r²SCAN+SOC predicts that monoclinic Cd<sub>5</sub>ZnTe<sub>2</sub>S<sub>2</sub>Se<sub>2</sub> (Cm) (remark: doubtful: it includes the strain energy of another functional's geometry) has an energy of formation of -0.69 eV/atom.
HSE06 gives orthorhombic Ta<sub>3</sub>MoC<sub>4</sub> (tantalum molybdenum carbide) (Pmmm) an energy of formation of -0.51 eV/atom.
r²SCAN predicts that orthorhombic KTlSSe (I2<sub>1</sub>2<sub>1</sub>2<sub>1</sub>) has an energy of formation of -0.77 eV/atom.
r²SCAN predicts that Ni2AuGa (Fm-3m) has an energy of formation of -0.13 eV/atom.
r²SCAN gives rhombohedral Ca-Mg-Au compound Ca<sub>2</sub>Mg<sub>3</sub>Au (R-3m) an energy of formation of -0.33 eV/atom.
r²SCAN gives hexagonal Mo<sub>4</sub>ZnInC<sub>2</sub> (molybdenum zinc indium carbide) (P-6m2) an energy of formation of -0.04 eV/atom.
optB86b-vdW gives monoclinic Rb<sub>2</sub>PdCd<sub>2</sub>Cl<sub>8</sub> (rubidium palladium cadmium chloride) (C2/m) (remark: doubtful: it includes the strain energy of another functional's geometry) an energy of formation of -1.40 eV/atom.
LAK gives KAsTe2 (R3m) (remark: doubtful: it includes the strain energy of another functional's geometry) an energy of formation of -0.35 eV/atom.
LDA predicts that MgZn3S4 (P3m1) has an energy of formation of -1.05 eV/atom.
MACE-MPA-0 (machine-learned potential) gives orthorhombic Zr<sub>2</sub>TaN<sub>3</sub> (zirconium tantalum nitride) (Immm) an energy of formation of -1.47 eV/atom.
rMS-RPBEl predicts that monoclinic CsInSe (cesium indium selenide) (C2/m) has an energy of formation of -0.70 eV/atom.
optB86b-vdW gives orthorhombic TlSbS<sub>3</sub> (Cmc2<sub>1</sub>) an energy of formation of -0.27 eV/atom.
r²SCAN+rVV10 gives monoclinic HfZr<sub>2</sub>O<sub>6</sub> (hafnium zirconium oxide) (Cm) (remark: doubtful: it includes the strain energy of another functional's geometry) an energy of formation of -3.76 eV/atom.
PBEsol+D3 gives tetragonal NaAgMgSnS<sub>4</sub> (I-4) (remark: doubtful: it includes the strain energy of another functional's geometry) an energy of formation of -0.81 eV/atom.
optB88-vdW predicts that monoclinic Ti<sub>3</sub>S<sub>3</sub>Se<sub>2</sub>Te (Cm) (remark: doubtful: it includes the strain energy of another functional's geometry) has an energy of formation of -1.28 eV/atom.
PET-OMat-S (machine-learned potential) gives rhombohedral Ge<sub>5</sub>SSe<sub>3</sub>Te (R3m) an energy of formation of -0.19 eV/atom.
r²SCAN+D4 gives orthorhombic K<sub>4</sub>Na<sub>2</sub>Li<sub>2</sub>TeSe<sub>3</sub> (Fmm2) (remark: doubtful: it includes the strain energy of another functional's geometry) an energy of formation of -1.29 eV/atom.
PBEsol gives monoclinic Al-Sc-Pd compound Al<sub>2</sub>ScPd<sub>2</sub> (C2/m) an energy of formation of -0.80 eV/atom.
optPBE-vdW predicts that cubic CdO<sub>2</sub> (Pa-3) has an energy of formation of -0.74 eV/atom.
rVV10 gives monoclinic Bi<sub>3</sub>ScS<sub>3</sub>Te<sub>3</sub> (Pm) an energy of formation of -0.69 eV/atom.
r²SCAN+D3(BJ) predicts that Ag2CdSnS2Se2 (C2) has an energy of formation of -0.44 eV/atom.
SCAN+rVV10 predicts that rhombohedral Pb<sub>2</sub>SeBr<sub>2</sub> (R-3m) has an energy of formation of -0.89 eV/atom.
PET-OMat-S (machine-learned potential) gives trigonal GaAl<sub>3</sub>As<sub>2</sub>Sb<sub>2</sub> (P3m1) an energy of formation of -0.24 eV/atom.
r²SCAN gives Ti4ZnInN2 (P-6m2) an energy of formation of -1.18 eV/atom.
r²SCAN gives Ag2Zn2AlGaSe6 (P1) an energy of formation of -0.69 eV/atom.
r²SCAN+SOC predicts that hexagonal Ba<sub>3</sub>NAs (P6<sub>3</sub>/mmc) has an energy of formation of -1.02 eV/atom.
HSE06 predicts that tetragonal Mg<sub>2</sub>SnGeAs<sub>4</sub> (I-4) has an energy of formation of -0.38 eV/atom.
r²SCAN predicts that tetragonal YCr<sub>2</sub>GeSi (I4mm) (remark: not the ground state; doubtful) has an energy of formation of -0.43 eV/atom.
r²SCAN-L gives cubic Hf-Ru-Pd compound Hf<sub>2</sub>RuPd (Fm-3m) an energy of formation of -0.65 eV/atom.
HSE06 gives orthorhombic ordered Hf<sub>0.5</sub>Ti<sub>0.5</sub>C (Pmmn) an energy of formation of -0.98 eV/atom.
HSE06 gives rhombohedral ordered PbS<sub>0.2</sub>Te<sub>0.8</sub> (R3m) an energy of formation of -0.31 eV/atom.
HSE06 predicts that tetragonal PbSn<sub>4</sub>SeTe<sub>4</sub> (I4mm) has an energy of formation of -0.32 eV/atom.